[HSE] monoclinic HfO2 (space group P21/c), Al on Hf's site next to Sn on Hf's site, charge 0, spin 1/2, about C1 symmetry, nucleus: O with 3 Hf at 2.03 to 2.16 Å, 2.92 Å from the atom with the most spin (remark: a lower, rearranged state exists): principal ¹⁷O hyperfine value (smallest in size) = -0.10 MHz, principal ¹⁷O hyperfine value (middle in size) = 0.16 MHz, principal ¹⁷O hyperfine value (largest in size) = -13.7 MHz, core-polarization part of the isotropic ¹⁷O hyperfine coupling = 3.71 MHz
[HSE] theta-Al2O3 (space group C2/m), F on O's site next to Ga on Al's site, charge 0, spin 1/2, on the Al site with 4 O at a mean 1.77 Å and the O site with 3 Al at a mean 1.83 Å, about Cs symmetry, nucleus: O with 3 Al at 1.77 to 1.88 Å, 3.46 Å from the atom with the most spin, mean of 2 alike (remark: this charge is never the stable one): principal ¹⁷O hyperfine value (smallest in size) = -9.58 MHz, principal ¹⁷O hyperfine value (middle in size) = -9.62 MHz, principal ¹⁷O hyperfine value (largest in size) = -12.3 MHz, core-polarization part of the isotropic ¹⁷O hyperfine coupling = 0.34 MHz
[HSE] monoclinic ZrO2 (space group P21/c), Cl on O's site next to Ta on Zr's site, charge 0, spin 1, on the O site with 3 Zr at a mean 2.09 Å, about C1 symmetry, nucleus: O with 3 Zr at 2.15 to 2.21 Å and 1 Ta at 2.16 Å, 2.16 Å from the atom with the most spin: principal ¹⁷O hyperfine value (smallest in size) = -0.89 MHz, principal ¹⁷O hyperfine value (middle in size) = 4.64 MHz, principal ¹⁷O hyperfine value (largest in size) = -4.82 MHz, core-polarization part of the isotropic ¹⁷O hyperfine coupling = 2.01 MHz